First-principles data

optB88-vdW//rev-vdW-DF2 gives SiF3CH3 on Si-terminated hexagonal MoSi2(10-11) (remark: the same calculation in rev-vdW-DF2 missed its lab check) an adsorption energy (negative if bound) of -0.40 eV and a formation energy (against CH4(g), SiH4(g), HF(g) and H2(g)) of -4.43 eV. scalar-relativistic r2SCAN gives the beryllium–calcium neutral-atom pair in isolation (lowest electronic state found, spin-unrestricted) a net number of unpaired spins (0.7 Å apart) of 2, a net number of unpaired spins (0.8 Å apart) of 2, a net number of unpaired spins (0.9 Å apart) of 2, a net number of unpaired spins (1 Å apart) of 2, a net number of unpaired spins (1.1 Å apart) of 2 and a net number of unpaired spins (1.2 Å apart) of 2. PBEsol + Landauer transport predicts that the fcc Cu Σ13 (510)[001] symmetric tilt GB with Cl at the boundary (substituting for Cu, 3.07 solute atoms per nm²) (remark: the same calculation in r2SCAN missed its lab check on pure metals' clean boundaries; may not be converged) has a specific resistance added to the clean boundary's of 0.41 fΩ m², a specific resistance of 0.521 fΩ m², a mean electron reflection probability of 37.1 % and a Landauer conductance per area of 0.7122 ×10¹⁵ S/m². LAK on r2SCAN geometries gives a Zn atom (neighbours O at 1.89, 1.91, 1.96 and 2.16 Å; nearest metal In at 3.10 Å; 4.48 Å from the defect) at interstitial H (charge 0; as H on metal; nearest metals Zn at 1.7 Å, In at 2.6 Å, In at 2.8 Å, In at 3.0 Å and Ga at 3.2 Å) in InGaZnO4 in a low-density amorphous state at 4.75 g/cm³ (remark: a learned potential made the glass; the structure isn't a minimum in HSE06; the isotropic part lacks core polarization; this form is never the stable one in HSE06) an isotropic ⁶⁷Zn hyperfine coupling of 0.0 MHz, a principal ⁶⁷Zn hyperfine value (smallest in size) of -0.8 MHz, a principal ⁶⁷Zn hyperfine value (middle in size) of -1.7 MHz and a principal ⁶⁷Zn hyperfine value (largest in size) of 2.4 MHz. RPBE + transition-state theory with a kT/h prefactor gives a Si dangling bond backed by three Si atoms near the interface of SiO2 on Si0.75Ge0.25(001) under strain to Si (0.8 Å into the Si0.75Ge0.25 from interface 2, total charge 0, reaction: Si• + HCl → Si-Cl + H) (remark: one path at one site in one model; the released atom ends up bonded, not free; not checked against measurements) a log10 of the zero-point-corrected reverse rate per second (at 125 °C) of 2.2 and a log10 of the zero-point-corrected reverse rate per second (at 400 °C) of 6.8. HSE06 ΔSCF on r2SCAN geometries predicts that Sb_Hf in ordered Hf0.5Zr0.5O2 in Pc, No. 7 (polar orthorhombic phase, Hf and Zr in alternate (001) planes, charge -1, atom: O with 2 Zr at 2.09 to 2.20 Å, 1 Hf at 2.10 Å and 1 Sb at 2.56 Å, 2.6 Å from the defect) (remark: such values missed their lab check) has a core-level O 1s binding-energy shift (relative to the same site in the perfect crystal) of -0.80 eV and a core-level O 1s binding-energy shift (relative to the mean over O's sites in the perfect crystal) of -0.56 eV. r2SCAN+rVV10 predicts that initially clean Al(110) after adsorption of 4.4 O atoms per nm² (0.90 nm² cell) (remark: a rebuilt layer, which a real surface needn't reach) has a mean Bader charge (added O bonded to 3 Al) of -1.78 e and a mean O-Al bond length (added O bonded to 3 Al) of 1.842 Å. r2SCAN gives interstitial H in non-crystalline Ga-Zn oxide of metal ratio Ga:Zn = 5:1 (174-atom sample no. 7) (remark: a learned potential made the glass; not checked against measurements) a mean energy over all O sites, relative to the most stable form found (charge +1) of 0.66 eV and a standard deviation of the energy over all O sites (charge +1) of 0.37 eV. PBEsol ΔSCF on r2SCAN+rVV10 geometries predicts that a B atom (bonded to 3 Cl, and to O of the surface) of intact adsorbed BCl3 on α-quartz SiO2(0001) with 9.7 geminal silanols per nm² (coverage 0.70 per nm²) (remark: its lab check passed, but had no case like this) has a core-level B 1s binding energy (from the vacuum level of the adsorbate-free surface, calibrated to one measured line) of 198.80 eV. DD-RSH-CAM predicts that Mg_Hf in HfO2 in P42/nmc, No. 137 has a distance from the Mg atom to its nearest neighbour, O (charge +2) of 2.00 Å, a displacement of the Mg atom from the lattice site (charge +2) of 0.35 Å, a distance from the Mg atom to its nearest neighbour, O (charge 0) of 1.97 Å, a displacement of the Mg atom from the lattice site (charge 0) of 0.32 Å, a distance from the Mg atom to its nearest neighbour, O (charge -2) of 2.06 Å and a displacement of the Mg atom from the lattice site (charge -2) of 0.01 Å. HSE06 ΔSCF gives an O atom (bonded to 1 H at 0.97 Å, 2 Zn at 2.05 to 2.15 Å and 1 In at 2.30 Å; bonded to the added H; 5.2 Å into the amorphous InGaZnO4 from the interface) at interstitial H (charge +1; 6.0 Å into the amorphous InGaZnO4 from the interface) in a stack of amorphous InGaZnO4 capped with amorphous SiO2 (remark: atoms' shifts narrowly missed their lab check; one small model of the interface) a core-level O 1s binding-energy shift (relative to the same atom without the defect) of 2.23 eV. r2SCAN+rVV10 predicts that single In atom on suspended single-layer 1T-TiS2 with one V_S in the top face (remark: this method missed its lab check) has a binding energy (at its deepest site, against the free atom, positive if bound) of 2.96 eV, an energy relative to the free atom (at the transition state for passing through) of -0.09 eV, an energy relative to bulk In (at its deepest site) of -0.31 eV, an energy relative to bulk In (at the transition state for passing through) of 2.55 eV, an energy relative to an adatom on the pristine sheet (at its deepest site) of 0.01 eV and an energy relative to an adatom on the pristine sheet (at the transition state for passing through) of 2.88 eV. CCSD(T)//ωB97X-D3(BJ) predicts that the gas-phase electron-impact dissociative ionization Ni(CO)2(OH2) + e⁻ → H2O⁺ + Ni(CO)2 + 2e⁻ (remark: not checked against measurements; some of this molecule's thresholds have a large triples correction) has a thermochemical threshold energy at 0 K of 13.19 eV. ωB97M-V//ωB97X-D3(BJ) gives the gas-phase ion-pair formation e⁻ + Si(iBu)F3 → Si(iBu)F2⁺ + F⁻ + e⁻ (remark: not checked against measurements) a thermochemical threshold energy at 0 K of 10.63 eV. rev-vdW-DF2 predicts that Ni(CH2CHCH2)Cp adsorbed on Ni-terminated δ-Ni2Si(100) (axes b < a < c) has a zero-point energy change on adsorption of -0.06 eV, a net Bader charge on the adsorbate of -0.56 e, a work function change on adsorption (one adsorbate per 1.05 nm²) of -0.88 eV and a highest harmonic wavenumber of the adsorbate of 3091 cm-1. transition-state theory on rev-vdW-DF2//r2SCAN+rVV10 predicts that the reaction PH3(g) → PH2* + H* (dissociative adsorption) at the two atoms of one dimer (bare Si and bare Si) on 2×1-reconstructed clean Si(001) surface at −1.5% biaxial in-plane strain (2.29 nm² cell) (remark: r2SCAN+rVV10 missed its lab check on barriers) has a log10 of the rate constant of crossing the barrier in s⁻¹ (from the adsorbed state, 1000 °C) of 10.1. r2SCAN+rVV10 gives a C atom (in C9H17N2Zr; bonded to 3 H and N; one of 4 alike) of the adsorbed product of the step O-H* + ZrCp(NMe2)3 → O-Zr(C5H5)(NMe2)2* + HNMe2 on hydroxylated monoclinic ZrO2(-111), with 4.5 bridging OH per nm² (coverage 0.75 per nm²) (remark: the product may have lower forms) a shortest bond length C-H of 1.09 Å, a longest bond length C-H of 1.10 Å, a bond length C-N of 1.46 Å and a height above the adsorbate-free surface's top heavy atom of 1.6 Å. rev-vdW-DF2//r2SCAN+rVV10 gives RuO4 adsorbed on a full inhibitor layer of hexafluoroacetylacetone (enol) (bound by Hhfac + NH2* → C5HO2F6* + NH3; 1.7 per nm²) on a-Si3N4 surface bearing 4.3 NH2 groups and 4.3 NH groups per nm² (1.16 nm² cell) (remark: not checked against measurements; one patch of a glass that a learned potential made; the slab has a lower form) a molecular adsorption energy (negative if bound) of -0.35 eV. rev-vdW-DF2 gives N(CH3)2 adsorbate on Ru/Si-terminated RuSi(110) in the CsCl structure a net Bader charge on the adsorbate of -0.61 e, a work function change on adsorption (one adsorbate per 0.97 nm²) of -0.82 eV and a highest harmonic wavenumber of the adsorbate of 3008 cm-1. r2SCAN+rVV10 predicts that the reaction Si-O + HCl → Si-Cl + H-O of one molecule with one Si-O bond in organosilicate glass (SiCOH) with CH3/Si = 2/3 (Si27C18O45H54 model) (at one 1.65 Å bond picked for a low transition state, with the attacked Si bonded to 3 O and 1 C, and the leaving O to 2 Si at an angle of 127° to the bond) (remark: not checked against measurements; the glass is a bond-switching model) has an energy of the molecule beside the bond before it reacts (relative to the free gas and the empty glass) of -0.24 eV. r2SCAN+rVV10 predicts that an unsupported (101) slab of rutile TiO2 (space group P42/mnm) containing 3 cation layers (bare) (remark: not checked against measurements) has a mean bond length of O bound to 2 cations (at the surface) of 1.85 Å, a mean Bader charge of O bound to 2 cations (at the surface) of -1.10 e, a mean bond length of O bound to 3 cations (at the surface) of 2.02 Å and a mean Bader charge of O bound to 3 cations (at the surface) of -1.22 e. r2SCAN+rVV10 gives initially clean Ir(111) after adsorption of 11.8 Br atoms per nm² (0.76 nm² cell) (remark: a rebuilt layer, which a real surface needn't reach) a mean Bader charge before the modification (surface Ir bonded to 1 Br of the added atoms) of -0.07 e, a mean Bader charge after the modification (surface Ir bonded to 1 Br of the added atoms) of 0.09 e, a mean length of the intact back bonds to Ir before the modification (surface Ir bonded to 1 Br of the added atoms) of 2.698 Å and a mean length of the intact back bonds to Ir after the modification (surface Ir bonded to 1 Br of the added atoms) of 2.694 Å. RPBE predicts that Ni_Co in B20 CoSi in P213, No. 198 (remark: not checked against measurements) has a lowest principal value of the elastic dipole (positive if it expands the crystal) of 0.6 eV, a middle principal value of the elastic dipole (positive if it expands the crystal) of 0.6 eV and a highest principal value of the elastic dipole (positive if it expands the crystal) of 1.5 eV. r2SCAN+rVV10 predicts that Ta(NMe2)5 adsorbed on bare Ru(0001) (coverage 0.99 per nm², reacted: split into TaC8H24N4 (on Ru) and C2H6N (on Ru), 1 Ta-N bond opened) (remark: this method missed its lab check; other products may be lower) has a reactive adsorption energy from the gas (negative if exothermic) of -3.23 eV. r2SCAN gives ZrB2 in P6/mmm, No. 191 (AlB2-type structure, in shear on (0001) along [1-100], other stresses relaxed) (remark: past the first instability in r2SCAN) a lowest phonon frequency (over a small supercell's wavevectors without the translations, negative if imaginary, at 24.5% shear strain) of -3.16 THz. a collision-limit estimate on PBE0-D3(BJ) gives the gas-phase reaction SiH3(OSiH3) → SiH3 + OSiH3 (remark: not checked against measurements) a log10 of an upper bound on the high-pressure rate constant in s⁻¹ (200 °C) of -37.6, a log10 of an upper bound on the high-pressure rate constant in s⁻¹ (300 °C) of -27.8 and a log10 of an upper bound on the high-pressure rate constant in s⁻¹ (400 °C) of -20.9. r2SCAN-D4//ωB97X-D3(BJ) gives the CH2 + Cl⁺ + 2e⁻ channel in the electron ionization of gas-phase CH2Cl (remark: not checked against measurements) a thermochemical threshold energy at 0 K of 17.07 eV. rev-vdW-DF2//r2SCAN+rVV10 gives the reaction SnCl4(g) + H* → SnCl3* + HCl(g) (exchange with a surface group; the two bonds swap partners) at a surface Ge atom on H-covered Ge(111) (1.25 nm² cell) (remark: not checked against measurements) an adsorption energy before reaction (negative if bound) of -0.32 eV, a reaction energy (from the separated reactants to the separated products) of -0.55 eV, a reaction energy (from the separated reactants to the adsorbed products, before desorption) of -0.80 eV and a desorption energy of the gaseous product of 0.25 eV. r2SCAN predicts that the recoil ejection of C from the surface of bare 4H-SiC(11-20) (kick along the outward normal to the C atom, which has 3 C-Si bonds to the surface and is outermost, 1.07 nm² cell at 0 K) has a mean length of its C-Si bonds to the surface (before the kick) of 1.80 Å. HSE06 on r2SCAN geometries predicts that an In atom (neighbours O at 2.08, 2.17, 2.21, 2.23, 2.28 and 2.37 Å; nearest metal Zn at 3.11 Å; 6.29 Å from the defect) at an O vacancy holding one H (charge 0; as H on metal; the missing O was bonded to 3 Ga; nearest metals Ga at 1.9 Å, Ga at 1.9 Å, Ga at 2.5 Å, Ga at 3.3 Å and Ga at 3.3 Å) in amorphous mixed oxide of indium, gallium and zinc in the atomic proportions 1:3:2 (remark: not checked against measurements; a learned potential made the glass; this method's Ga and In couplings were 30 to 70% too small in two measured radicals; the isotropic part lacks core polarization; this form is never the stable one in HSE06) has an isotropic ¹¹⁵In hyperfine coupling of 44.2 MHz, a principal ¹¹⁵In hyperfine value (smallest in size) of 43.4 MHz, a principal ¹¹⁵In hyperfine value (middle in size) of 43.9 MHz and a principal ¹¹⁵In hyperfine value (largest in size) of 45.4 MHz. HSE06 on r2SCAN geometries gives O substituting for As at the As core of a 30° Shockley partial in GaAs in F-43m, No. 216 (Burgers vector 1/6⟨112⟩, line along ⟨110⟩, glide plane (111), core structure: glide set, with its core atoms paired along the line, one defect per 16.0 Å of line) (remark: the same calculation in r2SCAN missed its lab check in Si; includes the potential of a charged line, which depends on the cell) a binding energy to the dislocation (positive if they attract, Fermi level at mid-gap, charge -1 at the core and +1 in the bulk) of 1.70 eV and a binding energy to the dislocation (positive if they attract, charge -1) of 2.26 eV. B2GP-PLYP-D3(BJ)//ωB97X-D3(BJ) gives gas-phase dissociative attachment (e + RuCl2(CO)4 → CO + RuCl2(CO)3⁻) (remark: not checked against measurements) a thermochemical threshold energy at 0 K of -1.69 eV.